An O atom (bonded to 2 In and 1 Ga; 3.66 Å from the defect) at an O vacancy (charge 0; the missing O was bonded to 3 In; nearest metals In at 1.7 Å, In at 1.9 Å, In at 2.0 Å, Zn at 3.1 Å and Zn at 3.4 Å) in amorphous InGaZnO4 of low density (4.75 g/cm³) was studied in r²SCAN (remark: such values missed their lab check; a learned potential made the glass), where its nuclear quadrupole coupling constant C_Q of ¹⁷O equals -4.19 MHz and its ηQ equals 0.43.